First-principles data

- In4SnGeSi2O14 in Cm: LDA ΔE_mix vs. Cm In2GeSiO7 and Cm In2SnSiO7 6.683 meV/atom